Simulation summary

aluminium nitride (AlN), H–Zn defect pair (H_i–Zn_Al), lowest formation energy configuration for each q by DD-r2SCAN (remark: the pair may not be bound; not checked against measurements) → transition level above valence band (0/-2) 4.57 eV, pressure coefficient of the transition level's height above the valence band (0/-2) 1 meV/GPa, pressure coefficient of the transition level's depth below the conduction band (0/-2) 43 meV/GPa
Sn substituting for Se in free-standing monolayer 1T-PtSe2 by r2SCAN+rVV10 (remark: an unsure charge correction; such values missed their lab check) → transition level above valence band (+2/+1) -0.57 eV, transition level below conduction band (+2/+1) 2.14 eV, transition level relative to the vacuum level (+2/+1) -6.52 eV, transition level above valence band (-1/-2) 1.93 eV, transition level below conduction band (-1/-2) -0.36 eV, transition level relative to the vacuum level (-1/-2) -4.02 eV
Se-site B in free-standing 2H-MoSe2 single layer by dielectric-dependent range-separated hybrid r2SCAN (remark: such values missed their lab check) → transition level above valence band (+1/0) 0.18 eV, transition level below conduction band (+1/0) 2.26 eV, transition level relative to the vacuum level (+1/0) -5.81 eV, transition level above valence band (0/-1) 1.04 eV, transition level below conduction band (0/-1) 1.40 eV, transition level relative to the vacuum level (0/-1) -4.95 eV
hafnium zirconate (HfZrO4) (space group P-1), O-site Si (Si_O), ordered alloy, 2i site coordinated by 1 Hf, 2 Zr and 1 O, mean distance 2.20 Å by G₀W₀@r2SCAN + r2SCAN relaxation energies (remark: the host's gap may be too narrow; not converged with the cell's size; not checked against measurements) → transition level above valence band (+2/0) 4.36 eV, transition level above valence band (0/-2) 4.77 eV